| Crystal | Symmetry | System | Method | Result |
|---|---|---|---|---|
| Hf$_{3}$TiC$_{4}$ | No. 12 | neutral Hf vacancy defect (site 1 of 2), calculated in a cell of 32 atoms | DFT (PBEsol) | DOS near E$_{F}$ (about ±0.4 eV) 0.275 states/eV per atom |
| TaMoN$_{2}$ | No. 25 | - | r2SCAN meta-GGA | DOS near E$_{F}$ (about ±0.4 eV) 0.379 states/eV per atom |
| MoSeTe | No. 156 | freestanding sheet, 1 monolayer | PW91 | calculated band gap E$_{g}$ 1.38 eV |
| HfTaCrN$_{3}$(010) slab | No. 44 | 6.5 Å thick layer | DFT (PBEsol) | surface energy per unit area 1.39 J/m² |
| NaAlAsI(110) slab | No. 69 | 8.8 Å thick layer | DFT-LDA | electron affinity 3.91 eV |
| BaZnPF(100) slab | No. 129 | 6.3 Å thick layer | DFT (PBE) | surface energy per unit area 0.62 J/m² |
| Hf3ZrSe8 | P2/m | S substituting for Se (site 2 of 4), 1 in 16 | DFT-LDA | calculated largest E$_{g}$ near the Fermi energy 0.341 eV; calculated energy gap between occupied and unoccupied states 0.341 eV |
| GeSi$_{3}$O$_{8}$ | No. 65 | N dopant on an O site (site 3 of 3), 1/32 substitution | r2SCAN+D3(BJ)-ATM | total magnetic moment per cell 1 μ_B; maximum local spin moment 0.609 μ_B |